DFT results

formula & space group & case & functional & remark & result \\
\hline
tetragonal La$_{3}$Cu & P4/mmm & Y$_{La}$ (12-fold site), 1 in every 24 substituted & DFT-PBEsol & doubtful: the pseudopotential, basis or grid may have caused an error & mean distance from the doped site to its 12 nearest neighbours 3.635 Å; change in volume per atom 0.365 % \\
cubic BaNbO$_{3}$ & - & Gd$_{Ba}$, 1 in every 8 substituted & DFT-PBEsol & doubtful: the cells may differ in a second way, such as a distortion that only some of them made, so their differences needn't come from the stated change & mean distance from the doped site to its 12 nearest neighbours 2.845 Å \\
cubic perovskite SrFeO$_{3}$ & Pm$\bar{3}$m & Mg$_{Sr}$, 1 in every 7 substituted & DFT (r2SCAN) & doubtful: the result may have an error that comes from the set-up or the analysis & mean distance from the doped site to its 12 nearest neighbours 2.647 Å \\
tetragonal Au$_{4}$Ag & I4/mmm & Mg$_{Ag}$, 1 in every 5 substituted & DFT (r2SCAN) & - & mean distance from the doped site to its 12 nearest neighbours 2.889 Å; change in volume per atom -0.046 % \\
cubic BaSnO$_{3}$ & - & Ta$_{Ba}$, 1 in every 7 substituted & DFT (r2SCAN) & doubtful: the result may have an error that comes from the set-up or the analysis & mean distance from the doped site to its 12 nearest neighbours 2.748 Å \\
antiferrodistortive SrTiO$_{3}$ & - & Bi$_{Sr}$, 12.5% Bi doping & DFT (r2SCAN) & doubtful: the result may have an error that comes from the set-up or the analysis & mean distance from the doped site to its 12 nearest neighbours 2.773 Å \\
tetragonal Ag$_{4}$Cu & P4/mmm & Mg$_{Ag}$ (site 5 of 5), 12.5% Mg doping & DFT (r2SCAN) & - & mean distance from the doped site to its 12 nearest neighbours 2.837 Å; change in volume per atom 0.897 % \\
γ′-TiCo$_{3}$ & - & Ge$_{Co}$, 1 in every 24 substituted & DFT-PBEsol & doubtful: the cells may be in different spin or electronic states, so their differences needn't come from the stated change & mean distance from the doped site to its 12 nearest neighbours 2.548 Å; change in volume per atom -0.563 % \\
In5Sn3 & P4/mmm & Pb substituting for Sn (site 1 of 2), 8.33% Pb & DFT (r2SCAN) & doubtful: the cells may differ in a second way, such as a distortion that only some of them made, so their differences needn't come from the stated change & mean distance from the doped site to its 12 nearest neighbours 3.432 Å \\
tetragonal TaPt$_{4}$Zn$_{3}$ & P4/mmm & Ga$_{Zn}$ (site 2 of 2), 16.7% Ga doping & DFT (r2SCAN) & - & mean distance from the doped site to its 12 nearest neighbours 2.739 Å; change in volume per atom 0.477 % \\
monoclinic Ba$_{2}$Nb$_{2}$O$_{7}$ & P2$_{1}$ & Sc$_{Ba}$ (12-fold site), 1 in every 8 substituted & DFT (r2SCAN) & doubtful: the result may have an error that comes from the set-up or the analysis & mean distance from the doped site to its 12 nearest neighbours 2.721 Å \\
hexagonal AuAg & P$\bar{6}$m2 & Cd$_{Au}$, 8.33% Cd doping & DFT (r2SCAN) & - & mean distance from the doped site to its 12 nearest neighbours 2.924 Å \\